Simulation summary

According to DD-r²SCAN, F on the O site in monoclinic HfO$_2$ (O site type: 3 × Hf at mean 2.08 Å, spin polarization 1 μB at q = 0 and 0 μB at q = -1) (remark: a lower electronic state was found; such values missed their lab check) has a Franck-Condon photoionization energy for electron release from charge -1 of 1.22 eV.